First-principles data

Calculations on MgAlGaHfO₆ (space group No. 146) with DFT-PBEsol yield a mixing energy relative to MgGa₂HfO₆ and MgAl₂HfO₆ in the R3 structure of 5.272 meV/atom.